Computed values

## dissociation step [GeF(H2O)2]⁺ = [GeF(OH)(H2O)] + H⁺ (aqueous)
PBE0-D3(BJ)/SMD//B3LYP-D4 with 12 explicit outer waters results
remark: the same calculation in ωB97M-V/SMD missed its lab check; the method's mean absolute error on like measurements is 2.2 log units
pKa at 25 °C: 0.0